Calculated properties

1. amorphous InGaZnO<sub>4</sub> with a low mass density of 5.24 g cm⁻³, O atom (bonded to 1 In and 2 Ga; 3.06 Å from the defect) at an O vacancy holding one H (charge +1; as H on metal; the missing O was bonded to 2 Ga and 1 Zn; nearest metals Ga at 1.8 Å, Ga at 2.1 Å, Zn at 2.7 Å, In at 3.6 Å and In at 3.9 Å): DFT-r2SCAN (remark: such values missed their lab check; a learned potential made the glass) electric quadrupole coupling constant C_Q of the O-17 nucleus -4.25 MHz, electric-field-gradient (EFG) asymmetry η 0.69
2. single Sn atom on free-standing monolayer 1H-TaS<sub>2</sub> with one S of the top layer substituted by O, where it lands from below: rev-vdW-DF2 Bader charge on the Sn atom 1.02 e, Hirshfeld magnetic moment of Sn 0.00 μ_B, total magnetisation 0 μ_B, nearest-neighbor Sn–S distance 2.61 Å, nearest-neighbor Sn–Ta distance 3.34 Å
3. O-site F in amorphous In-Zn mixed oxide ([In]:[Zn] = 1:2), at an O site originally bonded to Zn at 1.95 Å, In at 2.15 Å, In at 2.23 Å, Zn at 2.46 Å, In at 2.48 Å, Fermi level at the conduction band minimum, against ½F2 and ½O2: HISS (remark: a learned potential made the glass; not checked against measurements; one site in one model) defect formation energy, q = +1 -1.08 eV, defect formation energy, q = -1 1.39 eV
4. cyclo[C(CH<sub>2</sub>CH<sub>3</sub>)(O)CHCCHCH](ads) + O(ads) → cyclo[C(CH<sub>2</sub>CH<sub>3</sub>)(O)CCCHCH](ads) + OH(ads) on Rh(211): optB88-vdW//rev-vdW-DF2 (remark: not checked against measurements) reaction energy relative to isolated adsorbed species, without coadsorbate interactions -0.28 eV
5. wet-etch step in which aqueous OH⁻ breaks the Si-H bond of SiGe (modeled as the cluster SiH<sub>2</sub>(GeH<sub>3</sub>)-H), 3 further explicit waters, etchant at 1 mol/L, associative path: ωB97M-V/SMD//B3LYP-D4 (remark: this method missed its lab check; in ωB97M-V/SMD it lies below a neighboring minimum, so is no barrier from that side) Gibbs energy ΔG of transition state 3 (hydrogen transfer step) with respect to infinitely separated reactants at 25 °C 52.8 kJ/mol
6. a single Mo adatom at a close-packed step, with Bi in every second site of its edge, of Mo(110): r²SCAN+rVV10 (remark: the adatom is metastable, as it's lower once it enters or rearranges the surface; the slab's magnetism may be an artefact; the added element's arrangement is assumed) relative energy of the lower-edge step site (terrace = 0) -0.301 eV
7. [In(C<sub>5</sub>H<sub>7</sub>O<sub>2</sub>)(H<sub>2</sub>O)<sub>4</sub>]²⁺ dissolved in water, octahedral, singlet, ligand bound by 2 carbonyl O; ligand, in any protonation state: acetylacetonate: ωB97M-V/SMD//B3LYP-D4 with no outer waters (remark: a structure keeps a stray imaginary mode) In IAO atomic charge 1.69 e, intrinsic atomic orbital charge on the acetylacetonate ligand -0.44 e, average intrinsic atomic orbital (IAO) charge per coordinated water molecule 0.19 e, q<sub>IAO</sub>(most positive H) 0.448 e
8. amorphous SiOC (9 at.% C, no H, modeled as Si<sub>42</sub>C<sub>10</sub>O<sub>64</sub>), one N2 molecule, at one cell's bottleneck, in a ring of 10 Si, 1 C and 9 O atoms, centred 2.35 Å from the nearest atom of the undisturbed glass, closest contact N to O 2.56 Å: rev-vdW-DF2 on r²SCAN+rVV10 geometries (remark: not checked against measurements; the glass is a bond-switching model; for the intact gas, which may also react with the glass) permeation activation energy E<sub>P</sub> (maximum along the most favorable pathway through the glass, measured from the free gas) 0.78 eV, diffusion activation energy E<sub>D</sub> (maximum along the most favourable pathway through the glass, measured from the most stable site) 1.09 eV
9. a-SiO<sub>2</sub> (4.1 OH/nm²), reaction O-H* + HfCl4 → O-HfCl3* + HCl at a full inhibitor layer of butylphosphonic acid (bound by BuPO3H2 + OH* → PC4H10O3* + H2O; 3.4 per nm²), 1.45 nm² cell, gas at 10 Pa: transition-state theory on HSE06-D3(BJ)//r²SCAN+rVV10 (remark: not checked against measurements; an unconfirmed saddle; one patch of a glass that a learned potential made; the slab has a lower form; with estimated vibrations) log k (base 10, k in s⁻¹) for the surface reaction from the adsorbed state at 250 °C -11.7
10. gaseous SiMe2I2, name: diiododimethylsilane: CCSD(T)//ωB97X-D3(BJ) (remark: not checked against measurements) vertical ionization energy 9.21 eV, adiabatic ionization energy (rearranged cation) 8.89 eV, electron affinity (adiabatic) 0.75 eV, vertical detachment energy of the anion 2.11 eV
11. Al in place of Hf paired with a vacancy of O at the 180° domain wall on (110) in polar orthorhombic (Pca21) Hf0.5Zr0.5O2, with the tetragonal pattern reversed and the polar layers in register, cations ordered in planes that alternate along c, charge +1, defect at (0, 0, 0) and (0.25, -0.25, 0.25) of the non-polar parent's cell, 3-fold O site, one defect per 74 Å² of wall: LDA on r²SCAN+rVV10 geometries (remark: not checked against measurements; uncorrected for its images' field, which can attract the wall) domain-wall binding energy of the defect (positive = bound) 0.564 eV, abs(ΔE) between the two domains 0.000 eV
12. B1 MgO, S substituting for O (S<sub>O</sub>), net spin 1 μB at charge +1 and 0 μB at charge 0: DFT-r2SCAN mass-weighted displacement ΔQ between charge states +1 and 0 0.95 amu^½ Å, largest atomic displacement between the +1 and 0 charge states 0.06 Å
13. gas-phase dissociative electron attachment e⁻ + GeMe3(OPh) → GeMe2(OPh)⁻ + CH3: ωB97M-V//ωB97X-D3(BJ) (remark: not checked against measurements) thermochemical threshold at 0 K 1.40 eV
14. atomic Al adsorbed on Al/Sc-terminated Al3Sc(111): rev-vdW-DF2 (remark: this method missed its lab check) formation energy referenced to solid Al 0.05 eV
15. the reaction CH2OH* → CH2* + OH* on Co(0001): r²SCAN+rVV10//rev-vdW-DF2 (remark: not checked against measurements) reaction energy relative to isolated adsorbed species, without coadsorbate interactions -0.97 eV
16. Ir (Fm-3m), free-standing 0.77 nm thick (100) film, 4 atomic layers, with 6.7 F atoms/nm² adsorbed in an ordered layer on the top face, 300 K, current along [001]: RPBE on rescaled r²SCAN geometries (remark: not checked against measurements) ballistic conductance per unit width G/W 15.2 G₀/nm, ballistic Landauer conductance per cross-sectional area G/A 1.52 ×10¹⁵ S/m², (G<sub>bal</sub>/A)/(G<sub>bal</sub>/A)_bulk 0.756, σ/σ<sub>bulk</sub> in the constant relaxation time approximation with τ = τ<sub>bulk</sub> 0.420, ballistic conductance ratio G/G<sub>clean</sub> (same crystallographic direction) 0.691
17. Si substituting for Sc at the coincidence interface of Al3Sc(111) with two sheets of graphene, one solute atom per 0.87 nm², matched at 3:16 surface cells, rotated by 30°, graphene strained by 1.8% and 1.8%: rev-vdW-DF2 (remark: the same calculation in r2SCAN missed its lab check; an idealized interface, with no sites tried inside the graphene) change in Griffith work of interfacial separation per solute atom (Rice-Wang, negative if embrittling), solute on the Al<sub>3</sub>Sc fracture surface -0.30 eV
18. SiHCH<sub>2</sub>CHCH<sub>2</sub> on MnP-type RhSi(011), Si-terminated, in the b < a < c axis setting: rev-vdW-DF2 shortest adsorbate-to-substrate C–Si bond distance 1.97 Å, shortest adsorbate-to-substrate Si–Rh bond distance 2.37 Å, d<sub>max</sub>(C-C) within the adsorbate 1.57 Å, d_C–Si of the adsorbed species 1.90 Å, d_Si–H of the adsorbed species 1.51 Å
19. gaseous MoCl4(NEt2)⁻, triplet, anion of: tetrachloro(diethylamido)molybdenum: ωB97X-D3(BJ) largest Cl–Mo–N bond angle 109 deg
20. O-site F in amorphous Ga-Zn mixed oxide ([Ga]:[Zn] = 1:5), mean over sites, Fermi level at the conduction band minimum, against ½F2 and ½O2: HSE06 (relaxed in HSE06) (remark: a learned potential made the glass; not checked against measurements; some of its traps are shallow in r2SCAN, and may ionise in a larger cell) defect formation energy, q = -1 0.21 eV
21. CH<sub>3</sub>CH(CH<sub>3</sub>)NCHCHNH/NiSi(111) with mixed Ni/Si termination: r²SCAN+rVV10//rev-vdW-DF2 (remark: the same calculation in rev-vdW-DF2 missed its lab check on binding energies; the surface itself rearranges) harmonic ΔG<sub>ads</sub> at 200 °C, 10 Pa -2.54 eV, harmonic ΔG<sub>ads</sub> at 300 °C, 10 Pa -2.20 eV, harmonic ΔG<sub>ads</sub> at 400 °C, 10 Pa -1.88 eV
22. H-terminated Si(111) (one H per surface Si) after addition of 5.2 HF per nm², recoil ejection of SiF3 from the surface, kick along the outward normal to the group SiF3 as a whole, which has 1 Si-Si bond to the surface and whose Si lies 1.13 Å below the highest atom, 1.15 nm² cell at 0 K: r²SCAN molecular dynamics (remark: not checked against measurements) residual outward E<sub>trans</sub> of escaped SiF<sub>3</sub>(SiH<sub>2</sub>) (est., E<sub>recoil</sub> = 6.271 eV) 0.18 eV
23. one vanadium atom on an unsupported 1T-phase ZrS<sub>2</sub> monolayer with one sulfur vacancy on the upper side: HSE06+rVV10 on r²SCAN+rVV10 geometries (remark: the same calculation in r2SCAN+rVV10 missed its lab check) E<sub>bind</sub> at the most favourable binding site, free-atom reference, positive when bound 3.55 eV, energy at the top of the pass-through barrier, relative to the atom far from the sheet -1.46 eV, energy at the most stable site relative to an adatom on the pristine sheet -0.17 eV, energy at the through-sheet saddle point with respect to an adatom on the defect-free sheet 1.92 eV
24. rock salt AlN with B on 8.33% of the cation sites, stress-free, one quasi-random Al44B4N48 cell: DFT-PBEsol (remark: the same calculation in r2SCAN+rVV10 missed its lab check) energy relative to the wurtzite-type (B4) structure 291.4 meV per formula unit